DFT results

crystal, case, method, remark, result
wurtzite AlN containing 41.7 at.% scandium relative to total cations, "(0001)-oriented film at +1% biaxial strain, single Al₂₈Sc₂₀N₄₈ special quasirandom structure, monodomain", r2SCAN+rVV10, not checked against measurements; functionals disagree widely, "piezoelectric constant d33,f of a clamped film (along its normal) 23.62 pm/V"
wurtzite AlN containing 8.33 at.% boron relative to total cations, "(0001)-oriented film at +2% biaxial strain, single Al₄₄B₄N₄₈ special quasirandom structure, monodomain", LDA, the same calculation in r2SCAN+rVV10 missed its lab check, "piezoelectric constant d33,f of a clamped film (along its normal) 6.40 pm/V"
ZrO₂ in the polar orthorhombic Pca2_1 phase, "(011) thin film under +2% epitaxial strain, equal biaxial, single-domain, Cartesian 1 along the longest lattice vector, 3 along +P with fluorite as the zero of polarization", PBEsol, not checked against measurements, "piezoelectric constant d33,f of a clamped film (along its normal) -3.18 pm/V"
wurtzite GaN with Ca on 8.33% of the cation sites and Zr on 8.33% of the cation sites, "(0001) film at +2% biaxial strain, one quasi-random Ga40Ca4Zr4N48 cell, single domain", PBEsol, the same calculation in r2SCAN+rVV10 missed its lab check, "piezoelectric constant d33,f of a clamped film (along its normal) 6.14 pm/V"
wurtzite Al₀.₇₅Sc₀.₂₅N containing 16.7 at.% gallium relative to total cations, "(0001)-oriented film at 0% biaxial strain, single Al₂₈Sc₁₂Ga₈N₄₈ special quasirandom structure, monodomain", PBEsol, the same calculation in r2SCAN+rVV10 missed its lab check, "piezoelectric constant d33,f of a clamped film (along its normal) 8.73 pm/V"
polar o-Hf₀.₇₅Zr₀.₂₅O₂ with 12.5% of the cations replaced by Al and 3.12% of the O sites left vacant as compensation, "cell and ions relaxed to zero stress, single Hf₂₁Zr₇Al₄O₆₂ SQS cell, single-domain state, 1 along the long axis, 3 along P measured from the fluorite phase", r2SCAN+rVV10, not checked against measurements, "piezoelectric constant d33,f of a clamped film (along c) -6.86 pm/V"
polar orthorhombic (Pca21) HfO2 with Ti on 6.25% of the cation sites, "(111) film at +1% biaxial strain, one quasi-random Hf30Ti2O64 cell, single domain, axis 1 the long one and 3 along the polarization as counted from fluorite", LDA, not checked against measurements, "piezoelectric constant d33,f of a clamped film (along its normal) -0.59 pm/V"
polar o-HfO₂ with 3.12% of the cations replaced by Ba and 1.56% of the O sites left vacant as compensation, "(001) film with εxx = εyy = 0% in the film plane, one quasirandom Hf₃₁BaO₆₃ supercell, monodomain, index 1 for the long axis, index 3 for the polarization direction relative to fluorite", LDA, not checked against measurements, "piezoelectric constant d33,f of a clamped film (along its normal) -4.02 pm/V"
polar orthorhombic (Pca21) HfO2 with Gd on 12.5% of the cation sites and compensating vacancies on 3.12% of the O sites, "(001) film at +2% biaxial strain, one quasi-random Hf28Gd4O62 cell, single domain, axis 1 the long one and 3 along the polarization as counted from fluorite", r2SCAN+rVV10, not checked against measurements, "piezoelectric constant d33,f of a clamped film (along its normal) -9.23 pm/V"
wurtzite GaN with Mg on 8.33% of the cation sites and Hf on 8.33% of the cation sites, "(0001) film at -2% biaxial strain, one quasi-random Ga40Mg4Hf4N48 cell, single domain", LDA, the same calculation in r2SCAN+rVV10 missed its lab check, "piezoelectric constant d33,f of a clamped film (along its normal) 2.54 pm/V"
Ti-alloyed polar Pca2₁ ZrO₂ with Ti on 12.5% of cation sites, "(111) film with εxx = εyy = +2% in the film plane, one quasirandom Zr₂₈Ti₄O₆₄ supercell, monodomain, index 1 for the long axis, index 3 for the polarization direction relative to fluorite", r2SCAN+rVV10, not checked against measurements; the polar phase is strongly distorted, "piezoelectric constant d33,f of a clamped film (along its normal) -2.25 pm/V"
wurtzite GaN with Mg on 16.7% of the cation sites and Si on 16.7% of the cation sites, "(0001) film at 0% biaxial strain, one quasi-random Ga32Mg8Si8N48 cell, single domain", LDA, the same calculation in r2SCAN+rVV10 missed its lab check, "piezoelectric constant d33,f of a clamped film (along its normal) 2.69 pm/V"